Calculations on AlHI* → AlI* + H* on Cu(111) with harmonic transition-state theory on r²SCAN+rVV10//rev-vdW-DF2 (remark: the same calculation in rev-vdW-DF2 missed its lab check on barriers; an adsorbate has partly split) yield a log10 of the forward rate constant in s⁻¹ (200 °C) of 9.7, a log10 of the forward rate constant in s⁻¹ (300 °C) of 10.2 and a log10 of the forward rate constant in s⁻¹ (400 °C) of 10.6. With harmonic transition-state theory on RPBE//rev-vdW-DF2, we obtain for SiH2N(C(CH3)(NCH3))(CH3)* → Me-amd* + SiH2* on the Ru/Si-terminated (110) surface of CsCl-type RuSi (Me-amd: N,N'-dimethylacetamidinate) a log10 of the forward rate constant in s⁻¹ (200 °C) of 3.8, a log10 of the forward rate constant in s⁻¹ (300 °C) of 5.3, a log10 of the forward rate constant in s⁻¹ (400 °C) of 6.4 and a log10 of the backward rate constant in s⁻¹ (300 °C, per site at unit coverages) of 8.5. Calculations on the reaction cyclo[CCHCHCHCHCH]* → cyclo[CCCHCHCHCH]* + H* on Mo/N-terminated β-Mo2N(001) with harmonic transition-state theory on r²SCAN+rVV10//rev-vdW-DF2 (remark: the same calculation in rev-vdW-DF2 missed its lab check on barriers) yield a log10 of the forward rate constant in s⁻¹ (200 °C) of 9.4, a log10 of the forward rate constant in s⁻¹ (300 °C) of 10.1, a log10 of the forward rate constant in s⁻¹ (400 °C) of 10.6 and a log10 of the backward rate constant in s⁻¹ (300 °C, per site at unit coverages) of 8.2. With harmonic transition-state theory on r²SCAN+rVV10//rev-vdW-DF2, we obtain for the reaction N2* → 2 N* on Al-terminated Al3Ta(110) (remark: the same calculation in rev-vdW-DF2 missed its lab check on barriers) a log10 of the forward rate constant in s⁻¹ (200 °C) of 11.2, a log10 of the forward rate constant in s⁻¹ (300 °C) of 11.6, a log10 of the forward rate constant in s⁻¹ (400 °C) of 11.8, a log10 of the backward rate constant in s⁻¹ (300 °C, per site at unit coverages) of -3.1 and a log10 of the reaction probability per collision from the gas (300 °C) of -5.2. With harmonic transition-state theory on optB88-vdW//rev-vdW-DF2, we obtain for the reaction cyclo[CH2CH2CHCHCH2CHCHCH]* → cyclo[CH2CHCHCHCH2CHCHCH]* + H* on Rh(111) (remark: the same calculation in rev-vdW-DF2 missed its lab check on barriers) a log10 of the forward rate constant in s⁻¹ (200 °C) of 8.9, a log10 of the forward rate constant in s⁻¹ (300 °C) of 9.6, a log10 of the forward rate constant in s⁻¹ (400 °C) of 10.2 and a log10 of the backward rate constant in s⁻¹ (300 °C, per site at unit coverages) of 5.7. With harmonic transition-state theory on r²SCAN+rVV10//rev-vdW-DF2, we obtain for (CH3)3CNH2* → (CH3)3CNH* + H* on the Si-terminated tetragonal MoSi2(112) surface (remark: the same calculation in rev-vdW-DF2 missed its lab check on barriers) a log10 of the forward rate constant in s⁻¹ (200 °C) of 3.3, a log10 of the forward rate constant in s⁻¹ (300 °C) of 5.0, a log10 of the forward rate constant in s⁻¹ (400 °C) of 6.2, a log10 of the backward rate constant in s⁻¹ (300 °C, per site at unit coverages) of 0.1 and a log10 of the reaction probability per collision from the gas (300 °C) of -0.2. With harmonic transition-state theory on rev-vdW-DF2, we obtain for the dissociation of adsorbed Si2H6 into adsorbed SiH3SiH2 and H on Cl-precovered Mo(110) (8.9 Cl atoms per nm²) (lateral cell area: 1.12 nm²) (remark: this method missed its lab check on clean surfaces' barriers; an adsorbed state may be short-lived; the layer rearranges into a higher form than its reference, and a lower one may exist; the barrier may be far too high, as the top wasn't joined to the reactant; getting through the layer probably has a higher barrier; no saddle, as the path falls straight to the products) a log10 of the forward rate constant in s⁻¹ (200 °C) of 4.4, a log10 of the forward rate constant in s⁻¹ (300 °C) of 5.4 and a log10 of the forward rate constant in s⁻¹ (400 °C) of 6.1. With harmonic transition-state theory on RPBE//rev-vdW-DF2, we obtain for the reaction [CH3][N]1[Si]2[N]([CH3])[C]12[CH3]* → cyclo[C(CH3)(NCH3)N(CH3)Si]* on Ru(10-11) (remark: a bond is so stretched that an adsorbate may be little more than its pieces; further bonds break past the saddle) a log10 of the forward rate constant in s⁻¹ (200 °C) of 13.0, a log10 of the forward rate constant in s⁻¹ (300 °C) of 13.1 and a log10 of the forward rate constant in s⁻¹ (400 °C) of 13.1. Calculations on the surface reaction CH3CH_ads → CH3_ads + CH_ads on C54 TiSi2(111), Si termination with harmonic transition-state theory on r²SCAN+rVV10//rev-vdW-DF2 (remark: the same calculation in rev-vdW-DF2 missed its lab check on barriers) yield a log10 of the forward rate constant in s⁻¹ (200 °C) of -5.2, a log10 of the forward rate constant in s⁻¹ (300 °C) of -1.9, a log10 of the forward rate constant in s⁻¹ (400 °C) of 0.4 and a log10 of the backward rate constant in s⁻¹ (300 °C, per site at unit coverages) of -4.6. With harmonic transition-state theory on RPBE//rev-vdW-DF2, we obtain for Al(C2H5)2Br(a) → Al(C2H5)2(a) + Br(a) on Al3Sc(111)-Al/Sc (remark: an earlier saddle may be higher; no saddle was found on the path) a log10 of the forward rate constant in s⁻¹ (200 °C) of 12.7, a log10 of the forward rate constant in s⁻¹ (300 °C) of 12.8, a log10 of the forward rate constant in s⁻¹ (400 °C) of 12.9, a log10 of the backward rate constant in s⁻¹ (300 °C, per site at unit coverages) of 11.2 and a log10 of the reaction probability per collision from the gas (300 °C) of -0.5. Calculations on the cleavage of adsorbed SiCl2N(C(CH3)(NCH3))(CH3) into surface-bound N,N'-dimethylacetamidinate and SiCl2 on the silicon-terminated (011) face of IrSi (axes chosen so that b < a < c) (Me-amd: N,N'-dimethylacetamidinate) with harmonic transition-state theory on optB88-vdW//rev-vdW-DF2 (remark: the same calculation in rev-vdW-DF2 missed its lab check on barriers) yield a log10 of the forward rate constant in s⁻¹ (200 °C) of 3.8, a log10 of the forward rate constant in s⁻¹ (300 °C) of 5.1, a log10 of the forward rate constant in s⁻¹ (400 °C) of 6.1 and a log10 of the backward rate constant in s⁻¹ (300 °C, per site at unit coverages) of 3.6. With harmonic transition-state theory on RPBE//rev-vdW-DF2, we obtain for *CHCHCHCHC + *O → *CHCCHCHC + *OH on Ni(111) (remark: a much lower path may exist) a log10 of the forward rate constant in s⁻¹ (200 °C, per site at unit coverages) of -0.5, a log10 of the forward rate constant in s⁻¹ (300 °C, per site at unit coverages) of 2.0, a log10 of the forward rate constant in s⁻¹ (400 °C, per site at unit coverages) of 3.7 and a log10 of the backward rate constant in s⁻¹ (300 °C, per site at unit coverages) of 0.2. With harmonic transition-state theory on rev-vdW-DF2, we obtain for the reaction SiH3Cl* → SiH3* + Cl* on Si-terminated NbSi2(10-12) (remark: this method missed its lab check on barriers) a log10 of the forward rate constant in s⁻¹ (200 °C) of 10.1, a log10 of the forward rate constant in s⁻¹ (300 °C) of 10.5, a log10 of the forward rate constant in s⁻¹ (400 °C) of 10.8, a log10 of the backward rate constant in s⁻¹ (300 °C, per site at unit coverages) of 5.4 and a log10 of the reaction probability per collision from the gas (300 °C) of 0.0. With harmonic transition-state theory on rev-vdW-DF2, we obtain for the reaction CH3NC(CH3)N* → CH3NC(CH2)N* + H* on Al-terminated RuAl(100) (remark: this method missed its lab check on barriers; the program warned about an electronic state) a log10 of the forward rate constant in s⁻¹ (200 °C) of 0.1, a log10 of the forward rate constant in s⁻¹ (300 °C) of 2.2 and a log10 of the forward rate constant in s⁻¹ (400 °C) of 3.6. Calculations on the elementary step H2O2* → 2OH* on the Ir(111) surface with harmonic transition-state theory on RPBE//rev-vdW-DF2 yield a log10 of the forward rate constant in s⁻¹ (200 °C) of 11.4, a log10 of the forward rate constant in s⁻¹ (300 °C) of 11.7, a log10 of the forward rate constant in s⁻¹ (400 °C) of 11.8, a log10 of the backward rate constant in s⁻¹ (300 °C, per site at unit coverages) of -5.2 and a log10 of the reaction probability per collision from the gas (300 °C) of -3.6. Calculations on CH2CHCC(a) → CHCHCC(a) + H(a) on CoAl(110)-Al/Co with harmonic transition-state theory on RPBE//rev-vdW-DF2 yield a log10 of the forward rate constant in s⁻¹ (200 °C) of 11.5, a log10 of the forward rate constant in s⁻¹ (300 °C) of 11.8, a log10 of the forward rate constant in s⁻¹ (400 °C) of 12.1 and a log10 of the backward rate constant in s⁻¹ (300 °C, per site at unit coverages) of 7.4. Calculations on F–H bond scission of HF* to F* + H* over the Si termination of TaSi2(10-12) with harmonic transition-state theory on optB88-vdW//rev-vdW-DF2 (remark: the same calculation in rev-vdW-DF2 missed its lab check on barriers) yield a log10 of the forward rate constant in s⁻¹ (200 °C) of 10.9, a log10 of the forward rate constant in s⁻¹ (300 °C) of 10.9, a log10 of the forward rate constant in s⁻¹ (400 °C) of 11.0, a log10 of the backward rate constant in s⁻¹ (300 °C, per site at unit coverages) of 0.1 and a log10 of the reaction probability per collision from the gas (300 °C) of -0.9. Calculations on the reaction HCl* → Cl* + H* on Si-terminated MnP-type RhSi(011) (axes b < a < c) with harmonic transition-state theory on optB88-vdW//rev-vdW-DF2 (remark: the same calculation in rev-vdW-DF2 missed its lab check on barriers) yield a log10 of the forward rate constant in s⁻¹ (200 °C) of 11.2, a log10 of the forward rate constant in s⁻¹ (300 °C) of 11.3, a log10 of the forward rate constant in s⁻¹ (400 °C) of 11.4, a log10 of the backward rate constant in s⁻¹ (300 °C, per site at unit coverages) of 0.6 and a log10 of the reaction probability per collision from the gas (300 °C) of -0.2. Calculations on COH(a) → CO(a) + H(a) on CoSi2(110)-Co/Si with harmonic transition-state theory on RPBE//rev-vdW-DF2 yield a log10 of the forward rate constant in s⁻¹ (200 °C) of 6.9, a log10 of the forward rate constant in s⁻¹ (300 °C) of 8.0, a log10 of the forward rate constant in s⁻¹ (400 °C) of 8.7 and a log10 of the backward rate constant in s⁻¹ (300 °C, per site at unit coverages) of -5.1. Calculations on the reaction Ti(CH3CH(CH3)O)2(NH3)* → Ti(CH3CH(CH3)O)2* + NH3* on N/Ti-terminated TiN(100) with harmonic transition-state theory on optB88-vdW//rev-vdW-DF2 (remark: the same calculation in rev-vdW-DF2 missed its lab check on barriers) yield a log10 of the forward rate constant in s⁻¹ (200 °C) of 7.4, a log10 of the forward rate constant in s⁻¹ (300 °C) of 8.3, a log10 of the forward rate constant in s⁻¹ (400 °C) of 8.9 and a log10 of the backward rate constant in s⁻¹ (300 °C, per site at unit coverages) of 8.2. With harmonic transition-state theory on r²SCAN+rVV10//rev-vdW-DF2, we obtain for the reaction CH2NH2* → CH2* + NH2* on Si-terminated HfSi(210) (axes b < c < a) (remark: the same calculation in rev-vdW-DF2 missed its lab check on barriers) a log10 of the forward rate constant in s⁻¹ (200 °C) of 3.2, a log10 of the forward rate constant in s⁻¹ (300 °C) of 5.0, a log10 of the forward rate constant in s⁻¹ (400 °C) of 6.3 and a log10 of the backward rate constant in s⁻¹ (300 °C, per site at unit coverages) of -3.3. With harmonic transition-state theory on r²SCAN+rVV10//rev-vdW-DF2, we obtain for the reaction Hf(N(CH3)2)2(NH)* → Hf(HN(CH3)2)(N(CH3)2)N* on Hf/N-terminated HfN(100) (remark: the same calculation in rev-vdW-DF2 missed its lab check on barriers; the program warned about an electronic state) a log10 of the forward rate constant in s⁻¹ (200 °C) of -7.2, a log10 of the forward rate constant in s⁻¹ (300 °C) of -3.5, a log10 of the forward rate constant in s⁻¹ (400 °C) of -0.9 and a log10 of the backward rate constant in s⁻¹ (300 °C) of 8.2. Calculations on the decomposition of the SiN adsorbate to N and Si adatoms on mixed Al/Ir-terminated IrAl(110) with harmonic transition-state theory on optB88-vdW//rev-vdW-DF2 (remark: the same calculation in rev-vdW-DF2 missed its lab check on barriers) yield a log10 of the forward rate constant in s⁻¹ (200 °C) of 5.6, a log10 of the forward rate constant in s⁻¹ (300 °C) of 6.9, a log10 of the forward rate constant in s⁻¹ (400 °C) of 7.8 and a log10 of the backward rate constant in s⁻¹ (300 °C, per site at unit coverages) of 8.7. With harmonic transition-state theory on optB88-vdW//rev-vdW-DF2, we obtain for the reaction CH3C* → CH2C* + H* on Si-terminated ZrSi2(021) (axes c < a < b) (remark: the same calculation in rev-vdW-DF2 missed its lab check on barriers) a log10 of the forward rate constant in s⁻¹ (200 °C) of 4.4, a log10 of the forward rate constant in s⁻¹ (300 °C) of 5.7, a log10 of the forward rate constant in s⁻¹ (400 °C) of 6.7 and a log10 of the backward rate constant in s⁻¹ (300 °C, per site at unit coverages) of 7.0.